Compound, Case, Functional, Remark, Differential reaction energy per molecule from 3.64 to 4.55 molecules/nm² (negative = favorable) [eV], Differential reaction energy per molecule from 4.55 to 5.21 molecules/nm² (negative = favorable) [eV]
bare (111)-oriented copper surface, "ordered monolayer of the thiol C11H22S (R-SH → RS* + ½ H2, R = undec-10-enyl)", BEEF-vdW on rev-vdW-DF2 geometries, "not checked against measurements; without the metal adatoms that real thiolates bind; a small difference, which magnifies errors", -1.9, 0.0